When SrZnInSi2 (space group Imm2) is calculated with PET-OMAD-S (machine-learned potential), the shear modulus (Hill average) is 25.51 GPa, the Young's modulus (Hill average) is 66.97 GPa, the Poisson's ratio (Hill average) is 0.312, the longitudinal speed of sound in a polycrystal is 4.285 km/s, the transverse speed of sound in a polycrystal is 2.237 km/s and the elastic Debye temperature is 269.6 K.

When Ta2GaC (space group R-3m) is calculated with PET-MAD-S 1.6 (machine-learned potential), the shear modulus (Hill average) is 64.71 GPa, the Young's modulus (Hill average) is 172.3 GPa, the elastic constant C11 is 281.7 GPa, the elastic constant C12 is 109.2 GPa, the elastic constant C13 is 122.6 GPa and the elastic constant C33 is 256.4 GPa.